Simulation summary

Formula, Case, Functional, Remark, "Binding energy of occupied level 11 (counted from the highest, with levels of like energy grouped) [eV]", "Binding energy of occupied level 12 (counted from the highest, with levels of like energy grouped) [eV]", "Binding energy of occupied level 13 (counted from the highest, with levels of like energy grouped) [eV]", "Binding energy of occupied level 14 (counted from the highest, with levels of like energy grouped) [eV]", "Binding energy of occupied level 15 (counted from the highest, with levels of like energy grouped) [eV]", "Binding energy of occupied level 16 (counted from the highest, with levels of like energy grouped) [eV]"
gaseous CF3CF=CH2, "name: 2,3,3,3-tetrafluoropropene", G0W0@ωB97X-D3(BJ)//ωB97X-D3(BJ), not checked against measurements, 20.1, 20.7, 21.8, 24.2, 26.5, 38.8